Computed values

formula; space group; system; theory; remark; result
c-indium sesquioxide; -; substitutional silicon impurity at the indium site (Si_In), on the 8a site with 6 O neighbours at a mean 2.18 Å, in the growth that favours it most, with chemical potentials relative to the elements of -3.03 eV for Si and -0.02 eV for In; r²SCAN with HSE06 band edges + a hydrogenic model with r²SCAN's band mass; not checked against measurements; formation energy at the VBM for charge state 0 1.34 eV
3C-silicon carbide; F-43m; phosphorus interstitial (P_i), in the growth that favours it most, with chemical potentials relative to the elements of 0 eV for P; r²SCAN with HSE06 band edges; "a lower state may be missing; not checked against measurements"; "formation energy at the VBM for charge state +2 5.82 eV; formation energy at the VBM for charge state +1 7.16 eV; formation energy at the VBM for charge state 0 9.02 eV; formation energy at the VBM for charge state -1 11.44 eV; formation energy ΔE_f with the Fermi level at the center of the bandgap 8.04 eV"
rhombohedral molybdenum(IV) sulfide; -; substitutional germanium impurity at the sulfur site (Ge_S), on the 3a site with 3 Mo neighbours at a mean 2.40 Å, in the growth that favours it most, with chemical potentials relative to the elements of -0.18 eV for Ge and -1.4 eV for S; r²SCAN+rVV10 with HSE06 band edges; not checked against measurements; "formation energy at the VBM for charge state +1 2.38 eV; formation energy at the VBM for charge state -1 2.39 eV; formation energy at the VBM for charge state -2 3.34 eV; formation energy ΔE_f with the Fermi level at the center of the bandgap 1.68 eV"
ordered Hf0.5Zr0.5O2; Cmmm; titanium interstitial (Ti_i), with the pure elements as reservoirs; hybrid DFT (HSE06); "a lower state may be missing; a hybrid suits this metal reservoir poorly; not checked against measurements"; "formation energy at the VBM for charge state 0 2.63 eV; formation energy at the VBM for charge state -1 7.63 eV; formation energy at the VBM for charge state -2 12.77 eV"
alpha-quartz SiO2; P3221; Y on Si's site, in the growth that favours it most, with chemical potentials relative to the elements of -8.58 eV for Y and -6.86 eV for Si; r²SCAN with HSE06 band edges; "not converged with the cell's size; not checked against measurements"; "formation energy at the VBM for charge state +1 3.18 eV; formation energy at the VBM for charge state -1 6.49 eV; formation energy ΔE_f with the Fermi level at the center of the bandgap 2.59 eV"
alpha-aluminium oxide; R-3c; silver interstitial (Ag_i), with the pure elements as reservoirs; hybrid DFT (HSE06); "a lower state may be missing; not checked against measurements"; formation energy at the VBM for charge state -1 18.53 eV
boron nitride (BN); F-43m; substitutional chlorine impurity at the nitrogen site (Cl_N), in the growth that favours it most, with chemical potentials relative to the elements of -1.49 eV for Cl and -2.63 eV for N; r²SCAN with HSE06 band edges; "not converged with the cell's size; not checked against measurements"; "formation energy at the VBM for charge state +1 6.73 eV; formation energy at the VBM for charge state 0 11.91 eV; formation energy at the VBM for charge state -1 17.53 eV; formation energy at the VBM for charge state -2 23.31 eV"
monoclinic zirconium oxide; P21/c; substitutional palladium impurity at the zirconium site (Pd_Zr), in the growth that favours it most, with chemical potentials relative to the elements of -0.08 eV for Pd and -9.04 eV for Zr; r²SCAN with HSE06 band edges; "an unsure finite-size correction; not checked against measurements"; formation energy at the VBM for charge state -4 15.89 eV
GeSi3; P-4m2; interstitial N, an ordered alloy, in the growth that favours it most, with chemical potentials relative to the elements of -2.23 eV for N; r²SCAN with HSE06 band edges; "a lower state may be missing; not checked against measurements"; "formation energy at the VBM for charge state +1 3.25 eV; formation energy at the VBM for charge state 0 3.37 eV; formation energy at the VBM for charge state -1 4.10 eV; formation energy ΔE_f with the Fermi level at the center of the bandgap 3.37 eV"
anatase titania; -; substitutional niobium impurity at the titanium site (Nb_Ti), in the growth that favours it most, with chemical potentials relative to the elements of -1.16 eV for Nb and -2.78 eV for Ti; r²SCAN with HSE06 band edges; not checked against measurements; "formation energy at the VBM for charge state +1 -3.65 eV; formation energy ΔE_f with the Fermi level at the center of the bandgap -1.83 eV"
cubic indium(III) phosphide; F-43m; tungsten interstitial (W_i), in the growth that favours it most, with chemical potentials relative to the elements of -0.16 eV for W; r²SCAN+rVV10 with HSE06 band edges; "a lower state may be missing; an unsure finite-size correction; not checked against measurements"; formation energy at the VBM for charge state +4 3.00 eV
zinc-blende ZnTe; -; substitutional carbon impurity at the zinc site (C_Zn), with the pure elements as reservoirs; hybrid DFT (HSE06); not checked against measurements; formation energy at the VBM for charge state -3 11.38 eV